crystal; space group; system; theory; remark; top optical phonon [cm⁻¹]
RhLaP; I4₁md; -; r2SCAN; without LO-TO splitting; 316
GaZnBa; P-6m2; -; r2SCAN; without LO-TO splitting; 178
Al₆Zr₂Y; P6/mmm; -; HISS; without LO-TO splitting; 441
FeCrV₂; Fm-3m; -; HISS; without LO-TO splitting; 343
InPd₂Zn; Fm-3m; -; HSE06; without LO-TO splitting; 168
CuAuCa₂; Fm-3m; -; AM05; without LO-TO splitting; 210
SnHf₂Se₆; R-3; -; r2SCAN+D3(BJ); without LO-TO splitting; 231
InGa6As5Sb2; Imm2; +2% biaxial strain in the (001) plane, other dimensions held; PBEsol; without LO-TO splitting; 246
Mn₂N (dimanganese nitride); P6₃/mmc; +3.6% biaxial strain in the (0001) plane, other dimensions held; r2SCAN; without LO-TO splitting; 521
AuSrBaAs; F-43m; -; r2SCAN; without LO-TO splitting; 109
Bi₂Mg₂Ba; I4/mmm; -; PET-MAD-S 1.6 (machine-learned potential); without LO-TO splitting; 245
ZrGe; Pnma; -; PET-MAD-S 1.6 (machine-learned potential); without LO-TO splitting; 237